Simulation summary

Compound & Case & Theory & Remark & Reaction threshold energy from thermochemistry at 0 K [eV] \\
\hline
gas-phase ion-pair formation e⁻ + BH(OiPr) → B(OiPr)⁺ + H⁻ + e⁻ & - & PBE0-D3(BJ)//ωB97X-D3(BJ) & not checked against measurements & 10.31 \\
gas-phase dissociative ionization e⁻ + AlMe(dmae) → Al(dmae) + CH3⁺ + 2 e⁻ & dmae: 2-dimethylaminoethoxo & ωB97M-V//ωB97X-D3(BJ) & not checked against measurements & 11.41 \\
reaction SiCl2(OH)2(g) + e⁻ → SiCl2(OH)⁺(g) + OH(g) + 2e⁻ & - & ωB97M-V//ωB97X-D3(BJ) & not checked against measurements & 13.08 \\
gas-phase ion-pair formation e⁻ + (CH2SiCl2)2 → C2H4Cl3Si2⁺ (SMILES Cl[Si]1C[Si](Cl)(Cl)C1) (rearranged) + Cl⁻ + e⁻ & parent molecule: 1,1,3,3-tetrachloro-1,3-disilacyclobutane & PBE0-D3(BJ)//ωB97X-D3(BJ) & not checked against measurements & 8.34 \\
appearance of F⁺ from gaseous LaFCl2 under electron impact (co-products: LaCl2 + 2 e⁻) & - & ωB97M-V//ωB97X-D3(BJ) & not checked against measurements & 24.31 \\
the gas-phase dissociative ionization e⁻ + HfCl(NMe2) → Hf(NMe2) + Cl⁺ + 2 e⁻ & - & r2SCAN-D4//ωB97X-D3(BJ) & not checked against measurements; the spin-orbit correction may lower a closed shell slightly too much & 18.37 \\
gas-phase dissociative ionization e⁻ + BH2Ph → BHPh + H⁺ + 2 e⁻ & - & ωB97M-V//ωB97X-D3(BJ) & not checked against measurements & 18.01 \\
the gas-phase dissociative ionization e⁻ + IrF3Cl → IrF2Cl⁺ + F + 2 e⁻ & - & r2SCAN-D4//ωB97X-D3(BJ) & not checked against measurements; a ground state's spin is unsure & 14.01 \\
the gas-phase ion-pair formation e⁻ + GeH2Br2 → GeH2Br⁺ + Br⁻ + e⁻ & - & PBE0-D3(BJ)//ωB97X-D3(BJ) & not checked against measurements & 8.05 \\
gas-phase DEA reaction SiCl2(OH) + e⁻ → SiCl(OH) + Cl⁻ & - & ωB97M-V//ωB97X-D3(BJ) & not checked against measurements & -1.02 \\
gas-phase dissociative ionization e⁻ + BMe(NMe2) → BMe + NMe2⁺ + 2 e⁻ & - & B2GP-PLYP-D3(BJ)//ωB97X-D3(BJ) & not checked against measurements; a ground state's spin is unsure; the ion is taken intact, though it has a lower isomer & 13.03 \\
gas-phase DEA reaction HfHF3 + e⁻ → HfHF2 + F⁻ & - & ωB97M-V//ωB97X-D3(BJ) & not checked against measurements & 3.80 \\
the gas-phase dissociative electron attachment e⁻ + GeH2F → GeH2⁻ + F & - & r2SCAN-D4//ωB97X-D3(BJ) & not checked against measurements & 3.12 \\
gas-phase dissociative ionization e⁻ + AsH(NHMe)2 → As(NHMe)2⁺ + H + 2 e⁻ & - & CCSD(T)//ωB97X-D3(BJ) & not checked against measurements & 8.81 \\
dipolar dissociation (DD) channel e⁻ + ZnH(NH2) → [NH2]⁻ + [ZnH]⁺ + e⁻ (gas phase) & - & ωB97M-V//ωB97X-D3(BJ) & not checked against measurements & 10.78 \\
gas-phase EI fragmentation Ge(SiCl3)Cl3 + e⁻ → [Ge(SiCl3)Cl2]⁺ + Cl + 2e⁻ & - & ωB97M-V//ωB97X-D3(BJ) & not checked against measurements & 11.55 \\
the gas-phase dissociative electron attachment e⁻ + SbMe → Sb + CH3⁻ & - & CCSD(T)//ωB97X-D3(BJ) & not checked against measurements & 1.92 \\
gas-phase dissociative electron attachment e⁻ + GeH2(PMe3) → GeH(PMe3)⁻ + H & - & CCSD(T)//ωB97X-D3(BJ) & not checked against measurements & 2.50 \\
gas-phase dissociative electron attachment e⁻ + tBuCOOH → tBu⁻ + HOCO & parent molecule: pivalic acid & r2SCAN-D4//ωB97X-D3(BJ) & not checked against measurements & 3.69 \\
gas-phase ion-pair formation e⁻ + Fe(CO)3(NMe3) → Fe(CO)2(NMe3)⁻ + CO⁺ + e⁻ & - & ωB97M-V//ωB97X-D3(BJ) & not checked against measurements; a ground state's spin is unsure; spin-contaminated & 15.66 \\
gas-phase dissociative electron attachment e⁻ + TiCl4(PMe3) → TiCl4⁻ + PMe3 & - & ωB97M-V//ωB97X-D3(BJ) & not checked against measurements; far from the other functionals & -2.28 \\
the gas-phase dissociative electron attachment e⁻ + PbCl4 → PbCl3 + Cl⁻ & - & r2SCAN-D4//ωB97X-D3(BJ) & not checked against measurements & -1.14 \\
the gas-phase ion-pair formation e⁻ + Mg(tBu)Cl → MgCl⁻ + tBu⁺ + e⁻ & - & B2GP-PLYP-D3(BJ)//ωB97X-D3(BJ) & not checked against measurements & 7.23 \\
cleavage of the ZnH–vinyl bond upon electron attachment to the isolated molecule to give the ZnH⁻ anion and C2H3 & - & CCSD(T)//ωB97X-D3(BJ) & not checked against measurements & 2.74 \\
reaction TeH(CF3)(g) + e⁻ → Te(CF3)⁺(g) + H⁻(g) + e⁻ & - & ωB97M-V//ωB97X-D3(BJ) & not checked against measurements & 11.22 \\
reaction BBr2(SH)(g) + e⁻ → BBr(SH)⁺(g) + Br⁻(g) + e⁻ & - & B2GP-PLYP-D3(BJ)//ωB97X-D3(BJ) & not checked against measurements & 8.02 \\
the gas-phase dissociative ionization e⁻ + CF3CH=CHCF3 → CF3CHCCF3 + H⁺ + 2 e⁻ & parent molecule: (E)-1,1,1,4,4,4-hexafluoro-2-butene & r2SCAN-D4//ωB97X-D3(BJ) & - & 18.27 \\
gas-phase dissociative electron attachment e⁻ + LaCl3(SMe2) → LaCl2(SMe2) + Cl⁻ & - & PBE0-D3(BJ)//ωB97X-D3(BJ) & not checked against measurements & 2.00 \\
gas-phase dissociative electron attachment e⁻ + 2-C4F8 → CF3CFCFCF2 + F⁻ & parent molecule: (E)-octafluoro-2-butene & ωB97M-V//ωB97X-D3(BJ) & not checked against measurements & 1.51 \\
the gas-phase dissociative ionization e⁻ + SiF3(NMe2) → SiF3 + NMe2⁺ + 2 e⁻ & - & CCSD(T)//ωB97X-D3(BJ) & not checked against measurements; a ground state's spin is unsure; the ion is taken intact, though it has a lower isomer & 13.54 \\
the gas-phase dissociative ionization e⁻ + RuF3(OH) → RuF2(OH)⁺ + F + 2 e⁻ & - & CCSD(T)//ωB97X-D3(BJ) & not checked against measurements; a ground state's spin is unsure & 13.25 \\
gas-phase dissociative electron attachment e⁻ + Sn(SiMe3)Cl3 → SnCl3 + SiMe3⁻ & - & ωB97M-V//ωB97X-D3(BJ) & not checked against measurements & 2.26 \\